Calculated properties

| Formula | Space group | Case | Method | Remark | Result |
|---|---|---|---|---|---|
| potassium chromium sulfide KCr20S32 | C2/m, no. 12 | - | DFT (r2SCAN) | the magnetic order is undecided | largest atomic moment 2.78 μB; magnetisation 0.48 T; size of the spin polarisation at Fermi level 100 %; lead of parallel spins over the best other order 0.0 meV per magnetic atom |
| actinium oxide Ac3O4 | P-3m1, no. 164 | (01-16) slab | DFT (PBEsol) | - | work function 2.4 eV |
| W2Ru3Os3 intermetallic | P-3m1, no. 164 | - | DFT (PBEsol) | - | energy of formation -0.1 eV per atom |
| LiMg7GeV15O32 | P1 | - | r²SCAN+U | - | shear modulus 71 GPa; Young's modulus 187 GPa |